Compound	Space group	Method	Mn 3d partial density of states at the Fermi level per eV per Mn atom	Ni 3d partial density of states at the Fermi level per eV per Ni atom	Ag 4d partial density of states at the Fermi level per eV per Ag atom
Mn3Ni12Ag	P4/mmm	r2SCAN	0.21	0.61	0.18